{"compound": "KEuFeO3", "space_group": "Cmcm", "method": "r²SCAN+U", "volume [Å³/atom]": 17.8}
{"compound": "MgScHf2N4", "space_group": "Imma", "method": "r2SCAN", "volume [Å³/atom]": 11.3}
{"compound": "Ag3CrTi3S8", "space_group": "R-3m", "method": "r2SCAN", "volume [Å³/atom]": 18.6}
{"compound": "Mn5Ir", "space_group": "Amm2", "method": "r2SCAN", "volume [Å³/atom]": 14.2}